Calculations on an O atom (bonded to 2 Ga and 2 Zn; 3.76 Å from the defect) at an O vacancy with one H 4.8 Å away (charge -1; as H on metal; the missing O was bonded to 1 In and 2 Zn; the metals nearest to the vacant site are In at 1.4 Å, Zn at 2.0 Å, Zn at 2.5 Å, Zn at 3.1 Å and Zn at 3.3 Å) in In-Ga-Zn oxide (amorphous, 1:1:2 metal atomic ratio) with LAK on r2SCAN geometries (remark: such values missed their lab check; a learned potential made the glass; metals trap two of the electrons, and in HSE06 such forms are almost never as stable as charge +1) yield a quadrupole coupling C_Q of ¹⁷O of 2.98 MHz. Calculations on the reaction Ru(dmbd)(CO)3* → Ru(CH3C(CH)C(CH2)CH3)(CO)3* + H* on Ru(10-15) precovered with 1.2 dmbd per nm² (1.69 nm² cell, dmbd: 2,3-dimethylbutadiene) with r2SCAN+rVV10//rev-vdW-DF2 (remark: the same calculation in rev-vdW-DF2 missed its lab check on clean surfaces' barriers; the clean surface was searched harder than the layer; it binds differently on the clean surface) yield an energy of the transition state less that on the clean surface, both relative to the gas of 0.65 eV. With r2SCAN, we obtain for a (10$\bar{1}$4) slab of AlN (aluminum nitride) in P6$_3$mc, no. 186 (wurtzite structure, 18.1 Å slab, relaxed in the 1×1 cell, cut between atomic planes 0.38 Å apart, with Al outermost on both sides, on one of the slab's two faces, for the outermost N atom) (remark: the clean faces are a reconstruction, which may need heat to form; may depend on the slab's thickness) an outward displacement from the bulk site (the lower of its 2 distinct values) of -0.01 Å, an outward displacement from the bulk site (the higher of its 2 distinct values) of 0.34 Å, a lateral displacement from the bulk site (the lower of its 2 distinct values) of 0.07 Å, a lateral displacement from the bulk site (the higher of its 2 distinct values) of 1.70 Å, a Bader charge (the lower of its 2 distinct values) of -2.37 e and a Bader charge (the higher of its 2 distinct values) of -2.35 e. Calculations on an O atom (bonded to 4 In; 3.86 Å from the defect) at interstitial H (charge -1; as H on metal; nearest metals In at 1.8 Å, Ga at 1.9 Å, Ga at 2.3 Å, In at 2.6 Å and Ga at 3.7 Å) in In-Ga-Zn oxide (amorphous, 3:2:1 metal atomic ratio) with r2SCAN (remark: such values missed their lab check; a learned potential made the glass; usually not the lowest form at this charge; includes a lasting rearrangement of the glass) yield a quadrupole coupling C_Q of ¹⁷O of 3.09 MHz and a field-gradient asymmetry η of 0.54. With r2SCAN, we obtain for an O atom (bonded to 3 Ga; 2.31 Å from the defect) at an O vacancy (charge 0; the missing O was bonded to 2 Ga and 1 Zn; nearest metals Zn at 1.5 Å, Ga at 1.9 Å, Ga at 2.4 Å, Ga at 2.9 Å and Zn at 3.2 Å) in amorphous Ga-Zn oxide (Ga:Zn = 1:2) (remark: such values missed their lab check; a learned potential made the glass; includes a lasting rearrangement of the glass) a quadrupole coupling C_Q of ¹⁷O of 5.52 MHz and a field-gradient asymmetry η of 0.05. With DD-RSH-CAM, we obtain for Rh at the Sc position in cubic scandium oxide (Wyckoff 8a site, 6-fold coordinated by O, mean neighbour distance 2.12 Å) (remark: the carriers may be the host's own; a charge may not be stable; a further charge may be stable) a highest stable charge of 4 e. Calculations on substitutional carbon on the silicon site in the vicinity of the polar-face 4H-SiC/SiO$_2$ interface (interface 2, 4H-SiC (000$\bar{1}$) (C face)/amorphous SiO$_2$, d = 5.2 Å into the SiO$_2$, site bonded to 4 O atoms) with HSE06 (remark: one site in one model; one charge is only metastable; this method missed its lab check; includes rebonding) yield a vertical level above valence band of 4H-SiC (charge +1 to 0) of 1.72 eV, a relaxation energy after the vertical transition (charge +1 to 0) of 2.00 eV and a mass-weighted displacement ΔQ between the charge states (+1/0) of 8.3 amu^½ Å. Calculations on the aqueous-phase HF attack that cleaves the Ga–O bond of the Ga-silicate model cluster Ga(OH)$_2$(H$_2$O)-OSi(OH)$_3$ (3 extra explicit H2O, [etchant] = 1 M, incoming ligand coordinates to the metal first) with B3LYP-D4/C-PCM (remark: this method missed its lab check; the metal has fewer neighbors than in many solids, so may react far more easily than its film; the metal may hold too few waters; ωB97M-V's barriers on metals are below measured ones; forms with a further bridge, which can be much lower, were left out) yield a Gibbs energy rise at 25 °C (between the two points that set ωB97M-V's barrier) of 39.5 kJ/mol. Calculations on interstitial Al in diamond cubic Si in Fd-3m (charge +2, 1 unpaired electron) with HSE06 (partly with r2SCAN force constants) + T-matrix (remark: not checked against measurements; leaves out scattering by the defect's spin or reorientation) yield a lowest resonant phonon-scattering frequency (sharp or broad, from the scattering phase shifts) of 7.0 THz. Calculations on a Si atom (bonded to 1 O at 1.63 Å and 3 N at 1.72 to 1.80 Å; bonded to the added O; 3.1 Å into the amorphous Si3N4 from the interface) at interstitial O (charge +1; spin moment 1 μB; 2.9 Å into the amorphous Si3N4 from the interface) in a stack of layer of SiO$_2$ on top of Si$_3$N$_4$ with HSE06 (remark: one small model of the interface; atoms move off their sites) yield an intrinsic-atomic-orbital (IAO) charge of Si (ground state) of 1.56 e. With r2SCAN, we obtain for oxygen vacancy near the interface of germanium (001) with GeO$_2$ (layer: amorphous GeO$_2$, distance from interface 1: 4.8 Å, bonded atoms: 2 Ge) (remark: one site in one model; shallow levels aren't counted) a stable charge across the gap of Ge of 0.00 e. With LC-ωPBE-D3(BJ)/SMD//B3LYP-D4, we obtain for HF$_2$⁻-mediated Ge–O bond scission in the GeO$_2$ model cluster Ge(OH)$_3$-OGe(OH)$_3$ in water (associative attack at 1 molar etchant, with 6 more water molecules included explicitly) (remark: this method missed its lab check) a Gibbs energy barrier at 25 °C (largest rise from the reactants or any minimum reached first) of 19.7 kJ/mol and a log10 of the Eyring rate per bond in s⁻¹ (25 °C, 1 mol/L of etchant) of 9.3. With HISS, we obtain for a Ga dangling bond (backed by three N) with added NH2 near the interface of Al2O3 on Al0.25Ga0.75N(0001) (0.8 Å into the Al0.25Ga0.75N from interface 1, the Ga face, (0001), of Al0.25Ga0.75N against Al2O3) (remark: one site in one model; the site was built around H, so may be tight; a lower structure may be missing; the passivant also bonds to other atoms; its depth differs with its charge; not checked against measurements) a binding energy (positive if bound) relative to a free NH2 radical (charge 0 before and after) of 3.29 eV, a binding energy (positive if bound) relative to a free NH2 radical (Fermi level at the VBM of Al0.25Ga0.75N) of 1.98 eV, a binding energy (positive if bound) relative to a free NH2 radical (Fermi level at mid-gap of Al0.25Ga0.75N) of 2.10 eV and a binding energy (positive if bound) relative to a free NH2 radical (Fermi level at the CBM of Al0.25Ga0.75N) of 2.68 eV. With r2SCAN, we obtain for vacancy-assisted Mn migration in Pd$_2$Si (palladium silicide) in P$\bar{6}$2m, no. 189 (substitutional on the Pd site, paired with a Pd vacancy, chemical potentials limited by the elemental phases or spontaneous vacancy formation, competing compounds neglected) (remark: this method missed its lab check; diffusion in real samples may be far faster) an activation energy of diffusion with equilibrium vacancies (Pd-rich) of 2.68 eV and an activation energy of diffusion with equilibrium vacancies (Si-rich) of 1.64 eV. Calculations on polar o-Hf$_{0.5}$Zr$_{0.5}$O$_2$ co-doped with cation-site Sc (6.25%) and anion-site Cl (3.12%) (no applied stress, random alloy modelled by one Hf$_{15}$Zr$_{15}$Sc$_2$O$_{62}$Cl$_2$ SQS, single-domain, axis convention: 1 the longest axis, 3 parallel to P on the fluorite-referenced branch) with r2SCAN+rVV10 (remark: not checked against measurements) yield an elastic constant C11 of 374 GPa, an elastic constant C22 of 377 GPa, an elastic constant C33 of 359 GPa, an elastic constant C23 of 119 GPa, an elastic constant C13 of 101 GPa and an elastic constant C12 of 145 GPa. Calculations on an O atom (bonded to 1 In, 1 Ga and 2 Zn at 1.98 to 2.28 Å) in In-Ga-Zn oxide (amorphous, 2:1:3 metal atomic ratio) (pristine, quenched model 6) with HSE06 on r2SCAN geometries (remark: such values missed their lab check; a learned potential made the glass) yield a quadrupole coupling C_Q of ¹⁷O of 2.26 MHz. With r2SCAN+rVV10, we obtain for the removal of one surface atom as TaO2(g) on initially bare Ta(110), after adsorbing 3.3 O per nm² (0.92 nm² cell) (remark: not checked against measurements; an upper bound) a removal energy (at the easiest site found, with any ligands taken from the surface) of 10.59 eV. Calculations on Ge at the La position in hexagonal lanthanum oxide (charge -2, spin 1/2, about C1 symmetry, nucleus: O with 1 Ge at 1.94 Å and 3 La at 2.37 to 2.55 Å, 1.94 Å from the atom with the most spin) with PBEsol on HSE06 geometries (remark: this charge is never the stable one) yield an isotropic ¹⁷O hyperfine coupling a of -3.30 MHz, an axial ¹⁷O hyperfine coupling b (A∥ = a + 2b) of -9.17 MHz, a quadrupole coupling eQVzz/h of ¹⁷O of -2.49 MHz and a net spin on the atom (in its Voronoi cell) of 0.070 electrons. With rev-vdW-DF2, we obtain for the reaction N2H4* → 2 NH2* on Mo(321) precovered with 2.4 (Cp) per nm² (1.67 nm² cell) (remark: not checked against measurements; the layer rearranges into a lower form than its reference; the layer has a lower arrangement that the search missed) a reaction energy (each species adsorbed separately) of -3.19 eV. With BEEF-vdW on rev-vdW-DF2 geometries, we obtain for an ordered monolayer of the phosphonic acid C11H23O3P (R-PO(OH)2 → RPO3H* + ½ H2, R = undec-10-enyl) on bare Cu(100) surface (coverage 5.26 molecules nm⁻², 2 per surface cell) (remark: this kind of calculation missed its lab check; such changes were mostly too negative; a proton has passed between the heads, so the equation gives their average form) a change in work function on coating of -0.39 eV. Calculations on the acetylacetonate dissociation acac* → CH$_3$CCHC(CH$_3$)O* + O* on Al-terminated NiAl(100) (acac: acetylacetonate) with harmonic transition-state theory on optB88-vdW//rev-vdW-DF2 (remark: the same calculation in rev-vdW-DF2 missed its lab check on barriers) yield a log10 of the forward rate constant in s⁻¹ (200 °C) of 11.3, a log10 of the forward rate constant in s⁻¹ (300 °C) of 11.6, a log10 of the forward rate constant in s⁻¹ (400 °C) of 11.8 and a log10 of the backward rate constant in s⁻¹ (300 °C, per site at unit coverages) of 1.5. Calculations on the gas-phase dissociation Nb(O)HEt2⁻ (rearranged) → Nb(O)Et2 + H⁻ with ωB97M-V//ωB97X-D3(BJ) (remark: not checked against measurements) yield a dissociation energy at 0 K of 3.08 eV. Calculations on an O atom (bonded to 1 In and 3 Zn; 2.42 Å from the defect) at interstitial H (charge -1; as H on metal; nearest metals Zn at 1.6 Å, Zn at 1.7 Å, Zn at 2.0 Å, Zn at 2.6 Å and Zn at 3.4 Å) in amorphous In-Zn-O with In:Zn = 1:3 with r2SCAN (remark: not checked against measurements; a learned potential made the glass; usually not the lowest form at this charge; without the cell's charged background, about 0.2 eV higher per unit of positive charge; with the core hole its sign may differ) yield an initial-state O 1s binding-energy shift (relative to its element's mean in the defect-free film) of -0.35 eV and an initial-state O 1s binding-energy shift (relative to the same atom without the defect) of -0.02 eV. Calculations on Si solute at the fcc Al Σ5 (001) twist grain boundary (0.80 nm² per solute atom) with RPBE (remark: only its sign in r2SCAN was checked against measurements) yield a Rice-Wang change in the work of separation per solute atom (negative if embrittling) (solute at its most stable site on either fracture surface) of -0.11 eV.